DFT results

| crystal | case | method | remark | 1σ scatter in the centre of gravity of the oxygen K-edge absorption among 32 sites [eV] | normalized first moment of the O K-edge XAS (528 to 548 eV, 1 eV broadening, aligned to the measured ZnO peak), averaged across the 7 sites with bonds to 2 Ga and 1 Zn [eV] | normalized first moment of the O K-edge XAS (528 to 548 eV, 1 eV broadening, aligned to the measured ZnO peak), averaged across the 3 sites with bonds to 2 In and 1 Ga [eV] | normalized first moment of the O K-edge XAS (528 to 548 eV, 1 eV broadening, aligned to the measured ZnO peak), averaged across the 4 sites with bonds to 1 In and 2 Ga [eV] | O K-edge XAS centroid (528–548 eV, 1 eV broadening, calibrated to the measured ZnO peak, averaged over the 9 O sites bonded to 1 In, 1 Ga and 1 Zn) [eV] | O K-edge XAS centroid (528–548 eV, 1 eV broadening, calibrated to the measured ZnO peak, averaged over the 3 O sites bonded to 1 In, 1 Ga and 2 Zn) [eV] |
|---|---|---|---|---|---|---|---|---|---|
| amorphous phase of In-Ga-Zn-O with 1:2:1 cation stoichiometry | O atom (of those within 4 Å) whose 1s level changes most at an O vacancy (charge 0) | r2SCAN with half a core hole | such values missed their lab check; a learned potential made the glass; some sites include a lasting rearrangement of the glass | 0.30 | 539.13 | 538.58 | 538.99 | 538.90 | 538.88 |